Crystal & Space group & Case & Method & Remark & Result \\
\hline
intermetallic CoCu$_2$Al$_4$ & - & slab model of the (100) surface, ~12 Å thick, indexed on the ordered crystal's axes, outermost Al replaced by Sn & DFT (PBEsol) & - & density of states within about 0.2 eV of the Fermi level 0.521 states/eV per atom \\
FeNiGe (iron nickel germanide) & P6$_3$/mmc, No. 194 & (11$\bar{2}$0) face, 8.0 Å thick & optB88-vdW & not the ground state & density of states within about 0.2 eV of the Fermi level 0.969 states/eV per atom; spin polarisation near the Fermi level -56.57 %; largest spin moment on one atom 2.536 μB \\
AuCuIn & I4/mmm & (001) surface, 6.8 Å film & vdW-DF-cx & - & density of states within about 0.2 eV of the Fermi level 0.446 states/eV per atom \\
intermetallic VMo$_2$ & C2/m, No. 12 & - & DFT-LDA & - & density of states within about 0.2 eV of the Fermi level 0.554 states/eV per atom \\
Ru3RhAl4 & P4/mmm & (110) surface, 8.4 Å film & r2SCAN+SOC & - & density of states within about 0.2 eV of the Fermi level 0.712 states/eV per atom \\
SrCuPtGe2 & I-4m2 & (100) surface, 12.9 Å film & mTASK & - & density of states within about 0.2 eV of the Fermi level 0.361 states/eV per atom \\
Mg4In5Ga & - & (001) film, about 14 Å thick (on the ordered crystal's own axes) & DFT (PBEsol) & doubtful & density of states within about 0.2 eV of the Fermi level 0.391 states/eV per atom \\
WAlO4 & P21/c & (010) surface, 6.8 Å film & DFT (PBEsol) & - & density of states within about 0.2 eV of the Fermi level 0.408 states/eV per atom \\
CaRuCoAs$_2$ (calcium ruthenium cobalt arsenide) & I$\bar{4}$m2, No. 119 & (100) face, 7.9 Å thick & HSE12s & - & density of states within about 0.2 eV of the Fermi level 0.398 states/eV per atom \\
Li2CdSb & - & (110) film, about 7 Å thick & HSE06 hybrid DFT & - & density of states within about 0.2 eV of the Fermi level 0.244 states/eV per atom \\
intermetallic TaNi & P4/nmm, No. 129 & (001) face, 11.5 Å thick & r2SCAN+rVV10 & - & density of states within about 0.2 eV of the Fermi level 0.765 states/eV per atom \\
TiMoAl2 & Imm2 & (100) surface, 12.2 Å film & HSE06 hybrid DFT & - & density of states within about 0.2 eV of the Fermi level 0.442 states/eV per atom \\